DFT results

r²SCAN gives migration of the Sb interstitial in tungsten carbide (No. 187) a Bader charge of Sb (at the transition state) of 0.51 e, a magnetic moment of Sb (at the transition state) of 0 μB, a relaxation volume (at the transition state) of 26.8 Å³, a shortest Sb-C distance (at the transition state) of 2.00 Å and a shortest Sb-W distance (at the transition state) of 2.40 Å.
r²SCAN gives Sb_i in amorphous Ru50Ti50 (largest interstitial voids as initial sites, relaxed, arithmetic mean over sites) (remark: a learned potential made the glass) a Bader charge of Sb (at the easiest hop's saddle) of -0.63 e, a Bader volume of Sb (at the easiest hop's saddle) of 22.4 Å³, a magnetic moment of Sb (at the easiest hop's saddle) of 0 μB and a distance from Sb to its nearest atom (at the easiest hop's saddle) of 2.56 Å.
r²SCAN gives Sb migration by the interstitial mechanism in TaB2 (P6/mmm) a Bader charge of Sb (in the lowest state) of -0.14 e, a magnetic moment of Sb (in the lowest state) of 0 μB, a relaxation volume (in the lowest state) of 35.8 Å³, a shortest Sb-B distance (in the lowest state) of 2.39 Å and a shortest Sb-Ta distance (in the lowest state) of 2.57 Å.
r²SCAN gives a Sb substitutional on Si in molybdenum disilicide (No. 139) a Bader charge of Sb of -0.04 e, a magnetic moment of Sb of 0 μB, a relaxation volume of 9.5 Å³, a shortest Sb-Mo distance of 2.65 Å and a shortest Sb-Si distance of 2.70 Å.
r²SCAN predicts that vacancy-assisted Sb migration in niobium nitride (No. 187) (replacing niobium, with a niobium-site vacancy as its partner) has a Bader charge of Sb (in the lowest state) of 1.13 e, a magnetic moment of Sb (in the lowest state) of 0 μB, a relaxation volume (in the lowest state) of 0.8 Å³ and a shortest Sb-N distance (in the lowest state) of 2.20 Å.